First-principles data

Q: What does DFT (r2SCAN) give for Ba$_{3}$Ag$_{3}$Cd$_{2}$ [#63]?
A: The density is 6.26 g/cm³, the energy above competing phases is 25 meV/atom, the cohesive energy is 2.40 eV/atom and the states at Fermi level is 0.75 per eV per atom.

Q: What does DFT (r2SCAN) give for the (100) surface of Y2CoGe4 [Amm2] (no spin)?
A: The work function is 3.71 eV.

Task: estimate the RPBE result for the (110) surface of Li6ZnGa2 [Cmcm].
Answer: adsorption energy of O by RPBE -1.63 eV

Task: estimate the r2SCAN+rVV10 result for CrIrSb$_{4}$C$_{6}$O$_{6}$F$_{26}$ [#1] (remark: the magnetic order is undecided).
Answer: largest atomic moment 2.12 μB, magnetisation 0.05 T and lead of parallel spins over the best other order 0.0 meV per magnetic atom

Task: estimate the r2SCAN+rVV10 result for Ba$_{3}$SbAs [#14].
Answer: energy of formation -1.30 eV/atom

Task: estimate the hybrid DFT (HSE06) result for Zn$_{2}$MnO$_{4}$ [#55].
Answer: theoretical least direct gap 3.44 eV

Task: estimate the DFT (LDA) result for ZrGe2O6 [Pbcn].
Answer: net moment 0.00 μB/atom

Task: estimate the DFT (r2SCAN) result for Ir2Sn3 [P63/mmc].
Answer: bulk modulus 147 GPa